Computed values

We ran RPBE//r²SCAN+rVV10 on the reaction O-H* + O-SiH2(NEt2)* → (O)2SiH2* + HNEt2 (later ligand exchange; following O-H* + SiH2(NEt2)2 → O-SiH2(NEt2)* + HNEt2; the grafted Si is bonded to one O of the surface) on amorphous InGaZnO4 with 6.9×10¹⁴ OH/cm² (1.16 nm² cell) (remark: r2SCAN+rVV10 missed its lab check on barriers; may be largely strain; one patch of a glass that a learned potential made; the path ends above the lowest product, and the step's own rise may be far lower) and found that its overall energy barrier including desorption (largest rise from any state to a later one) is 1.09 eV. When an F atom (in F5W; bonded to W; F-W 1.85 Å; one of 2 alike) of the adsorbed product of the step WF6 → WF5* + F* on bare Rh(111) (coverage 1.01 per nm²) is calculated with PBEsol ΔSCF on r²SCAN+rVV10 geometries (remark: its lab check passed, but had no case like this; the product may have lower forms), the E_B(F 1s) (E_F = 0, calibrated to one experimental line) is 684.42 eV. We ran harmonic transition-state theory on optB88-vdW//rev-vdW-DF2 on the decomposition of surface-bound CH3OH to surface-bound CH3O and H on Ru(0001) with 2.0 coadsorbed CH2CHCHCH2 per nm² (1.02 nm² cell) (remark: the same calculation in rev-vdW-DF2 missed its lab check on clean surfaces' barriers; any barrier to entering the layer is left out) and found that its log10(s_r) at 300 °C, with s_r the reactive sticking coefficient without blocking by the layer is -1.9. We ran PBEsol on HSE06 geometries on a Mo-for-Ti substitution in rutile titanium(IV) oxide (charge -1, spin 3/2, about D2h symmetry, nucleus: Ti with 6 O at 1.90 to 2.01 Å, 2.95 Å from the atom with the most spin, mean of 2 alike) (remark: hardly checked against measurements for such a metal; the orbital term is left out, and may be large) and found that its dipolar hyperfine constant T for ⁴⁷Ti (A∥ = a_iso + 2T) is -0.30 MHz. We ran r²SCAN+rVV10//rev-vdW-DF2 on CH3C(CH2)NH2 adsorbate on Al/Cu-terminated η2-CuAl(001) slab (axes b < c < a) (remark: the same calculation in rev-vdW-DF2 missed its lab check) and found that its E_ads (negative if bound) is -2.05 eV and its formation energy referenced to gas-phase CH4, NH3 and H2 is 1.59 eV. We ran r²SCAN ΔSCF on r²SCAN+rVV10 geometries on an O atom (bonded to C; O-C 1.13 Å) of intact adsorbed Mo(CO)6 on pristine β-Ga2O3(010) (coverage 0.73 per nm²) (remark: its lab check passed, but had no case like this; the surface is metastable, as it has a lower form) and found that its O 1s CLS in the initial-state approximation, relative to the substrate peak is 3.66 eV. We ran r²SCAN with semicore states on an O atom (bonded to 2 In and 2 Ga at 1.87 to 2.40 Å) in non-crystalline In–Ga–Zn oxide with [In]:[Ga]:[Zn] = 2:3:1 (defect-free, quenched sample 3) (remark: such values missed their lab check; a learned potential made the glass; the sign means little, as η is near 1) and found that its ¹⁷O QCC (C_Q) is 2.38 MHz. We ran PBEsol on zb-GaN:Zn,Sn with Zn on 12.5% and Sn on 12.5% of cation sites (stress-free, one quasi-random Ga36Zn6Sn6N48 cell) (remark: not checked against measurements) and found that its a-axis lattice constant is 4.563 angstrom.